Fm-3m Au(111) on Fddd TiGe2(010) was studied in r²SCAN+rVV10, where its interfacial work of separation equals 2.31 J/m^2, its minimum interfacial distance equals 2.50 angstrom and its work function difference (film minus the substrate) equals 0.596 eV.
Within r²SCAN+rVV10, Na (110) on top of Li2CN2 (101) (remark: this method failed a lab check: work of separation) is found to have an interfacial work of separation of 0.215 J/m^2.